- Y3CoCu in C2/m: DFT (r2SCAN) net moment 0.00 μB/atom
- rhombohedral Mn$_3$Sb(PO$_4$)$_6$ in R3, No. 146: r2SCAN+U resistivity times mean free path along worst axis 246 ×10⁻¹⁶ Ω m², spin polarisation of current 99 %
- Mn2Ni5Pt in Pbam: DFT (r2SCAN) nearest neighbours (Mn–Ni) 2.49 Å, nearest neighbours (Ni–Ni) 2.52 Å, nearest neighbours (Ni–Pt) 2.56 Å
- tetragonal Ti$_2$NiAl in P4/mmm, No. 123: DFT (r2SCAN) unscreened plasma energy of free electrons 3.66 eV, least unscreened plasma energy over polarisations 2.81 eV, lowest plasmon 15.66 eV, sunlight absorbed by an opaque piece 43 %, daylight through a 10 nm film 19 %, width of hyperbolic range 0.00 eV
- orthorhombic Tl(H$_2$)(SH) in Pmc2$_1$, No. 26: r2SCAN+rVV10 electrons per atom (filled shells, Tl 6s) 1.9, band centre from the valence band top (filled shells, Tl 6s) -4.10 eV, electrons per atom (filled shells, Tl 6p) 0.9, electrons per atom (filled shells, H 1s) 0.8, band centre from the valence band top (filled shells, H 1s) -6.14 eV, electrons per atom (filled shells, S 3p) 4.6
- orthorhombic LiV$_2$O$_5$ in Pnma, No. 62: r2SCAN+U shifted to the HSE06 gap refractive index at long wavelengths 2.19, electronic permittivity 4.80, refractive index at 589 nm 2.67, birefringence at long wavelengths 0.415, birefringence at 589 nm 1.314, onset of direct absorption at 1 per μm 2.22 eV
- orthorhombic MgFeF$_4$ in Cmmm, No. 65: r2SCAN+U net moment 0.00 μB/atom
- B2Cl4 in Pbca: r2SCAN+rVV10 energy above hull 107 meV/atom, cohesive energy 3.91 eV/atom, density 1.98 g/cm³
- tetragonal Mg$_3$Pd$_2$Zn in P4/mmm, No. 123: DFT (r2SCAN) absorption of a small sphere in water (400 to 700 nm) 18 μm²/μm³, absorption of a small sphere in water (700 to 1350 nm) 2.5 μm²/μm³
- orthorhombic CsGdMgTe$_3$ in Cmcm, No. 63: r2SCAN+rVV10 energy above hull 0.0 meV/atom, cohesive energy 3.85 eV/atom, density 5.14 g/cm³, formation energy with spin-orbit coupling -1.447 eV/atom
- C22H20F12HgN4P2 in P-1: r2SCAN+rVV10 electron mass (along a) 1.5 m_e
- Fr3MnF6 in I4/mmm: r2SCAN+U mean Bader charge (Fr) 0.93 e, mean Bader charge (Mn) 2.04 e, mean Bader charge (F) -0.81 e
- rhombohedral LaBrClF in R3m, No. 160: r2SCAN+rVV10 electron mass (along c) 36 m_e
- Hf8C4ON3 in R-3m: DFT (r2SCAN) shear modulus 183 GPa, Young's modulus 443 GPa, Poisson ratio 0.21, density 13.2 g/cm³, hydrostatic bulk modulus 254 GPa, universal anisotropy index 0.03
- triclinic C$_{20}$H$_{24}$N$_2$O$_6$S$_2$ in P$\bar{1}$, No. 2: r2SCAN+rVV10 mean Bader basin volume (C) 9.8 Å³, mean Bader basin volume (H) 6.0 Å³, mean Bader basin volume (O) 17.9 Å³, mean Bader basin volume (N) 13.6 Å³, mean Bader basin volume (S) 5.7 Å³
- Ti2Ni12P7 in P-6: DFT (r2SCAN) interband ε2 (0.5 eV) 84, interband ε2 (0.75 eV) 59, interband ε2 (1 eV) 40, interband ε2 (1.25 eV) 32, interband ε2 (1.5 eV) 24, interband ε2 (2 eV) 17